Crystal; Symmetry; System; Functional; Remark; Result; lab value
Ba3In2O6; I4/mmm; -2.4% biaxial strain in the (001) plane; r2SCAN; doubtful; "reflectance at 589 nm 14.13 %; refractive index at 589 nm 2.205"; -
Mg4IrPtAl2; P-6m2; external pressure of 2 GPa; mBEEF; -; "reflectance at 589 nm 52.74 %; refractive index at 589 nm 3.179; extinction coefficient at 589 nm 3.073; refractive index at 193 nm 1.264; extinction coefficient at 193 nm 1.794"; -
Ti2TaAl3; Cmmm; uniaxial strain ∥ [100]: -3.6%; PBEsol; -; "reflectance at 589 nm 51.77 %; refractive index at 589 nm 3.148; extinction coefficient at 589 nm 2.984; refractive index at 193 nm 1.903; extinction coefficient at 193 nm 2.810"; -
L12 TiAl3; -; -0.75% (001) biaxial strain; r2SCAN; -; "reflectance at 589 nm 48.64 %; refractive index at 589 nm 3.421; extinction coefficient at 589 nm 2.664; refractive index at 193 nm 1.184; extinction coefficient at 193 nm 3.365"; -
MgAl2O4 spinel; -; uniaxial strain ∥ [111]: +1.5%; r²SCAN+D3(BJ); -; "reflectance at 589 nm 6.537 %; refractive index at 589 nm 1.687; extinction coefficient at 589 nm 0.000; refractive index at 193 nm 1.977; extinction coefficient at 193 nm 0.127"; unstrained MgAl2O4 (spinel, Fd-3m): refractive index 1.72 (visible light)
TiAl3N4; Pm-3m; on the lattice of Al3InN4; TASK; -; "reflectance at 589 nm 3.598 %; refractive index at 589 nm 1.456; extinction coefficient at 589 nm 0.098; refractive index at 193 nm 2.486; extinction coefficient at 193 nm 1.043"; -
CaLaPt2Ni6B2; P6/mmm; +2% biaxial strain in the (0001) plane, other dimensions held; PBEsol; -; "reflectance at 589 nm 58.21 %; refractive index at 589 nm 3.313; extinction coefficient at 589 nm 3.620; refractive index at 193 nm 1.412; extinction coefficient at 193 nm 1.757"; -
In4Al2Sb3As3; P-4m2; +1.2% (001) biaxial strain; PBEsol; -; "reflectance at 589 nm 39.80 %; refractive index at 589 nm 3.951; refractive index at 193 nm 0.807; extinction coefficient at 193 nm 2.190"; -
SmIr3B; Pm-3m; -; r2SCAN; -; "reflectance at 589 nm 48.59 %; refractive index at 589 nm 3.675; extinction coefficient at 589 nm 2.595; refractive index at 193 nm 1.832; extinction coefficient at 193 nm 2.422"; -
TiCoSi; Pnma; uniaxial strain ∥ [100]: -1%; PBEsol; -; "reflectance at 589 nm 56.62 %; refractive index at 589 nm 3.589; extinction coefficient at 589 nm 3.469; refractive index at 193 nm 1.715; extinction coefficient at 193 nm 1.833"; -
ThCuSbO; P4/nmm; -; r2SCAN; -; "reflectance at 589 nm 45.36 %; refractive index at 589 nm 4.259; extinction coefficient at 589 nm 1.877; refractive index at 193 nm 1.780; extinction coefficient at 193 nm 1.756"; -
Cr; Im-3m; -0.5% biaxial strain in the (001) plane; OFR2; -; "reflectance at 589 nm 64.09 %; refractive index at 589 nm 4.931; extinction coefficient at 589 nm 4.444; refractive index at 193 nm 0.575; extinction coefficient at 193 nm 2.318"; unstrained Cr (Im-3m): refractive index 3.18 (at 563.5 nm)
Ni2In-type SrF2; -; external pressure of 3 GPa; HSE06+BSE; -; "reflectance at 589 nm 5.945 %; refractive index at 589 nm 1.645; refractive index at 193 nm 1.913; extinction coefficient at 193 nm 0.000"; SrF2 (C1, Fm-3m) at ambient pressure: refractive index 1.442 (at 589 nm)
PtCu3; Pmm2; -; LDA; -; "reflectance at 589 nm 63.77 %; refractive index at 589 nm 2.360; extinction coefficient at 589 nm 3.842; refractive index at 193 nm 1.232; extinction coefficient at 193 nm 1.681"; -
ReNiSn; P-43m; at 10 GPa; PBEsol; -; "reflectance at 589 nm 55.38 %; refractive index at 589 nm 3.790; extinction coefficient at 589 nm 3.321; refractive index at 193 nm 1.427; extinction coefficient at 193 nm 2.555"; -
SiGe2; Fddd; -; PBEsol; -; "reflectance at 589 nm 88.20 %; refractive index at 589 nm 1.831; extinction coefficient at 589 nm 7.350; refractive index at 193 nm 0.173; extinction coefficient at 193 nm 2.503"; -
CsAgCdSe2; I-4m2; -; mBJ; -; "reflectance at 589 nm 18.14 %; refractive index at 589 nm 2.474; extinction coefficient at 589 nm 0.139; refractive index at 193 nm 2.288; extinction coefficient at 193 nm 1.977"; -
V3Mo5; P4/mmm; -; r2SCAN; -; "reflectance at 589 nm 59.12 %; refractive index at 193 nm 0.822"; -
WNi3; P63/mmc; -; PBEsol; -; "reflectance at 589 nm 65.46 %; refractive index at 589 nm 5.194; extinction coefficient at 589 nm 4.668; refractive index at 193 nm 1.085; extinction coefficient at 193 nm 2.269"; -
Hf3Au5; P4/mmm; -; BEEF-vdW; -; "reflectance at 589 nm 50.10 %; refractive index at 589 nm 3.290; extinction coefficient at 589 nm 2.823; refractive index at 193 nm 1.738; extinction coefficient at 193 nm 2.336"; -
AcAgSeO6; P312; constrained to the AcAgTeO6 lattice; r2SCAN; -; "reflectance at 589 nm 21.73 %; refractive index at 589 nm 1.516; extinction coefficient at 589 nm 1.190; refractive index at 193 nm 2.036; extinction coefficient at 193 nm 0.272"; -
Pd5ZnBi; P4/mmm; -; r2SCAN; -; "reflectance at 589 nm 65.17 %; refractive index at 589 nm 2.592; extinction coefficient at 589 nm 4.107; refractive index at 193 nm 1.172; extinction coefficient at 193 nm 1.620"; -
Cr4Mo3; C2/m; +1.5% biaxial strain in the (001) plane; PBEsol; -; "reflectance at 589 nm 63.07 %; refractive index at 589 nm 3.715; extinction coefficient at 589 nm 4.244; refractive index at 193 nm 0.812; extinction coefficient at 193 nm 2.627"; -
Sr2HgGe; P4/mmm; P4/mmm order with 67% unlike pairs; PBEsol; doubtful; "reflectance at 589 nm 54.04 %; refractive index at 589 nm 1.980; extinction coefficient at 589 nm 2.890; extinction coefficient at 193 nm 1.455"; -
pyrochlore Bi2Ir2O7; -; -1.5% (111) biaxial strain; PBEsol; -; "reflectance at 589 nm 15.24 %; refractive index at 589 nm 2.156; extinction coefficient at 589 nm 0.463; refractive index at 193 nm 1.732; extinction coefficient at 193 nm 1.734"; -
Mg2SnO3; P2/m; -; PBEsol; -; "reflectance at 589 nm 24.40 %; refractive index at 589 nm 2.705; extinction coefficient at 589 nm 0.765; refractive index at 193 nm 1.699; extinction coefficient at 193 nm 1.269"; -
SeO3; P6322; -; TASK; -; "reflectance at 589 nm 21.51 %; refractive index at 589 nm 2.634; extinction coefficient at 589 nm 0.468; refractive index at 193 nm 2.310; extinction coefficient at 193 nm 0.473"; -
In5C3N; P63mc; -; PBEsol; -; "reflectance at 589 nm 41.08 %; refractive index at 589 nm 4.266; extinction coefficient at 589 nm 1.108; refractive index at 193 nm 1.716; extinction coefficient at 193 nm 1.980"; -
Cu9ZnGa2; P4/mmm; -; r2SCAN; -; "reflectance at 589 nm 68.04 %; refractive index at 589 nm 1.264; extinction coefficient at 589 nm 3.270; refractive index at 193 nm 1.169; extinction coefficient at 193 nm 1.835"; -
Pt3AgIn2; P4/mmm; -; r2SCAN; doubtful; "reflectance at 589 nm 53.06 %; extinction coefficient at 589 nm 3.032"; -
Hf4SnC2As; P-6m2; -; SCAN; -; "reflectance at 589 nm 49.30 %; refractive index at 589 nm 3.169; extinction coefficient at 589 nm 2.761; refractive index at 193 nm 1.895; extinction coefficient at 193 nm 2.147"; -
CaAuBi; P63mc; -; MS-PBEl; -; "reflectance at 589 nm 53.74 %; refractive index at 589 nm 4.536; extinction coefficient at 589 nm 2.928; refractive index at 193 nm 1.203; extinction coefficient at 193 nm 2.014"; -